Calculated properties

Task: estimate the OFR2 result for AlIn3N3As (Pm) (remark: doubtful: it includes the strain energy of another functional's geometry).
Answer: heat of formation -0.28 eV per atom

Task: estimate the HISS result for MnAlB (C2/m) (+1.2% biaxial strain in the (001) plane).
Answer: calculated minimum direct band gap 1.296 eV, ΔE vs. the undeformed cell 3.707 meV atom⁻¹ and avg. in-plane stress (+ = tension) 4.871 GPa

Task: estimate the HSEsol result for InGa2 (I4/mmm).
Answer: calculated VBM–CBM gap 0.00 eV

Task: estimate the PET-OMAD-S (machine-learned potential) result for In4PSb3 (I-42m, No. 121).
Answer: C44 28.43 GPa, Voigt-Reuss-Hill Poisson ratio ν_VRH 0.306, empirically estimated Vickers hardness 3.173 GPa, isotropic aggregate VP 3.679 km/s, vt (polycrystal) 1.946 km/s and θD from the mean sound velocity 204.0 K

Q: What does PET-OMat-S (machine-learned potential) give for NbZrN2 (C2/m, No. 12)?
A: The lowest ω_opt(Γ) (< 0 if imaginary) is -63.07 cm-1.

Task: estimate the vdW-DF2 result for Al3Ga4N4P3 (Imm2, No. 44) (under uniaxial strain of +4.5% in the [010] direction, other dimensions fixed) (remark: doubtful: the gap is so narrow that the bands may be crossed or inverted).
Answer: calculated minimum direct band gap 0.062 eV

Q: What does mBEEF give for Cd4IrAuIn2 (P-6m2)?
A: The heat of formation is -0.13 eV per atom.

Task: estimate the M06 result for Ba2SrHgO4 (P2/m).
Answer: calculated minimum direct band gap 3.530 eV

Q: What does GGA-PBEsol give for TiNb2Ga3 (Cmmm)?
A: The heat of formation is -0.38 eV per atom.

Task: estimate the HSE06 result for La2Pt2O7 (Fd-3m, No. 227).
Answer: calculated VBM–CBM gap 2.54 eV

Q: What does HSEsol give for Zr3Bi2Sn (Cmcm, No. 63)?
A: The calculated VBM–CBM gap is 0.00 eV.

Q: What does rVV10 give for carbon disulfide (P42/mnm, No. 136) (at p = 2 GPa)?
A: The lowest ω_opt(Γ) (< 0 if imaginary) is 81.81 cm-1.